First-principles data

The (010) facet of tungsten silicide W₂Si (space group Fddd) (slab thickness = 6.3 Å) was studied in DFT-r2SCAN, where its average nearest-neighbor distance equals 2.501 Å, its z_max − z_min of the slab's atomic positions equals 4.860 Å and its shortest nearest-neighbor distance equals 2.441 Å.

The (110) facet of triclinic copper tungstate (slab thickness = 6.9 Å) was studied in DFT-HSE06 (remark: not the ground state), where its average nearest-neighbor distance equals 1.815 Å, its z_max − z_min of the slab's atomic positions equals 6.383 Å and its shortest nearest-neighbor distance equals 1.728 Å.

Within DFT-r2SCAN, the (100) surface of Ga2BAs3 (space group I-4m2) (7.5 Å film) is found to have an average nearest-neighbor distance of 2.255 Å, a z_max − z_min of the slab's atomic positions of 6.131 Å and a shortest nearest-neighbor distance of 2.032 Å.

The (101̄0) facet of intermetallic YNi₂CuGa₄ (space group R3̄m) (slab thickness = 4.7 Å) was studied in DFT-r2SCAN, where its average nearest-neighbor distance equals 2.462 Å, its z_max − z_min of the slab's atomic positions equals 4.151 Å and its shortest nearest-neighbor distance equals 2.338 Å.

Within DFT-r2SCAN, the (100) facet of magnesium silicide (space group P4/nmm) (slab thickness = 4.1 Å) is found to have an average nearest-neighbor distance of 2.622 Å, a z_max − z_min of the slab's atomic positions of 2.196 Å and a shortest nearest-neighbor distance of 2.622 Å.

Within DFT-r2SCAN, the (110) surface of SrCa2Au (space group P4mm) (10.6 Å film) is found to have an average nearest-neighbor distance of 3.246 Å, a z_max − z_min of the slab's atomic positions of 8.360 Å and a shortest nearest-neighbor distance of 2.972 Å.

Within DFT-r2SCAN, the (110) facet of intermetallic Ir₈Co (space group I4/mmm) (slab thickness = 11.4 Å) is found to have an average nearest-neighbor distance of 2.616 Å, a z_max − z_min of the slab's atomic positions of 9.334 Å and a shortest nearest-neighbor distance of 2.586 Å.

The (110) facet of intermetallic TaNb₂Al (space group P4/mmm) (slab thickness = 11.9 Å) was studied in DFT-r2SCAN, where its average nearest-neighbor distance equals 2.782 Å, its z_max − z_min of the slab's atomic positions equals 10.12 Å and its shortest nearest-neighbor distance equals 2.724 Å.

Within DFT-r2SCAN, the (112̄0) facet of hexagonal ditantalum nitride (space group P3̄1m) (slab thickness = 10.5 Å) is found to have an average nearest-neighbor distance of 2.115 Å, a z_max − z_min of the slab's atomic positions of 9.248 Å and a shortest nearest-neighbor distance of 2.071 Å.

The (001) facet of α-TeVO₄ (space group P2₁/c) (slab thickness = 18.1 Å) was studied in DFT-r2SCAN, where its average nearest-neighbor distance equals 1.820 Å, its z_max − z_min of the slab's atomic positions equals 16.98 Å and its shortest nearest-neighbor distance equals 1.595 Å.

The (110) facet of intermetallic MgIrCoAl (space group F4̄3m) (slab thickness = 4.2 Å) was studied in DFT-PBEsol, where its average nearest-neighbor distance equals 2.526 Å, its z_max − z_min of the slab's atomic positions equals 3.244 Å and its shortest nearest-neighbor distance equals 2.498 Å.

Within DFT-PBEsol, a film with its surfaces parallel to the (010) planes of calcium lead telluride CaPb₂Te₃ (around 10 angstroms thick, outermost calcium swapped out for zinc) is found to have an average nearest-neighbor distance of 3.024 Å, a geometric thickness (center to center of the outermost atoms) of 6.367 Å and a separation between a replacement atom and the closest atom in the rest of the thin film of 2.752 Å.

Within DFT-r2SCAN, the (101) surface of Sr2PdGa10 (space group I4/mmm) (8.6 Å film) is found to have an average nearest-neighbor distance of 2.684 Å, a z_max − z_min of the slab's atomic positions of 7.987 Å and a shortest nearest-neighbor distance of 2.512 Å.

The (010) surface of Mg3ZnO4 (space group Cm) (6.6 Å film) was studied in DFT-HSE06, where its average nearest-neighbor distance equals 1.907 Å, its z_max − z_min of the slab's atomic positions equals 4.941 Å and its shortest nearest-neighbor distance equals 1.875 Å.

Within DFT-PBEsol, a film with its surfaces parallel to the (112̄0) planes of tantalum niobium carbide Ta₂Nb₂C₃ (film thickness ~8 Å, plane indexed on the ordered lattice, V replacing the outermost Ta atoms) is found to have an average nearest-neighbor distance of 2.071 Å, a geometric thickness (center to center of the outermost atoms) of 6.258 Å and a separation between a replacement atom and the closest atom in the rest of the thin film of 1.936 Å.

Within DFT-r2SCAN, the (100) surface of CaRhSb2 (space group P4/nmm) (6.5 Å film) is found to have an average nearest-neighbor distance of 2.840 Å, a z_max − z_min of the slab's atomic positions of 4.816 Å and a shortest nearest-neighbor distance of 2.521 Å.

Within DFT-HSE06, the (110) surface of Ni2Ge3O8 (space group C2/m) (9.8 Å film) is found to have an average nearest-neighbor distance of 1.853 Å, a z_max − z_min of the slab's atomic positions of 8.826 Å and a shortest nearest-neighbor distance of 1.710 Å.

The (100) facet of Na₂TlPS₄ (space group I4̄2m) (slab thickness = 10.6 Å) was studied in DFT-HSE06, where its average nearest-neighbor distance equals 2.370 Å, its z_max − z_min of the slab's atomic positions equals 9.528 Å and its shortest nearest-neighbor distance equals 2.023 Å.

Within DFT-HSE06, the (010) facet of KCN₆O₂ (space group P1̄) (slab thickness = 12.1 Å) is found to have an average nearest-neighbor distance of 1.433 Å, a z_max − z_min of the slab's atomic positions of 10.49 Å and a shortest nearest-neighbor distance of 1.224 Å.

The (010) facet of intermetallic MnPt₂Zn₈ (space group Immm) (slab thickness = 10.5 Å) was studied in DFT-r2SCAN (remark: not the ground state), where its average nearest-neighbor distance equals 2.579 Å, its z_max − z_min of the slab's atomic positions equals 9.728 Å and its shortest nearest-neighbor distance equals 2.526 Å.

Within DFT-r2SCAN, the (001) surface of ScHfAg (space group Pnma) (6.0 Å film) is found to have an average nearest-neighbor distance of 2.939 Å, a z_max − z_min of the slab's atomic positions of 3.811 Å and a shortest nearest-neighbor distance of 2.931 Å.

The (11-20) surface of Pb3Se2Te (space group P-3m1) (8.8 Å film) was studied in DFT-r2SCAN, where its average nearest-neighbor distance equals 2.894 Å, its z_max − z_min of the slab's atomic positions equals 7.054 Å and its shortest nearest-neighbor distance equals 2.852 Å.

The (110) facet of intermetallic Sc₅Co₄Ga (space group P4/mmm) (slab thickness = 6.6 Å) was studied in DFT-r2SCAN, where its average nearest-neighbor distance equals 2.674 Å, its z_max − z_min of the slab's atomic positions equals 4.695 Å and its shortest nearest-neighbor distance equals 2.577 Å.

The (110) facet of silver palladium oxide Ag₂PdO₂ (space group C2/m) (slab thickness = 5.6 Å) was studied in DFT-HSE06, where its average nearest-neighbor distance equals 2.030 Å, its z_max − z_min of the slab's atomic positions equals 4.717 Å and its shortest nearest-neighbor distance equals 1.891 Å.